First-principles data

trigonal CdZnS2 (P3m1) (-2.4% uniaxial strain parallel to [0001]) was studied in LDA, where its volume equals 21 Å³ per atom.

Within PET-OMat-S (machine-learned potential), Hf2ZrV2O10 (R3m) is found to have a lowest optical phonon at the zone centre (negative if imaginary) of 84.09 cm⁻¹.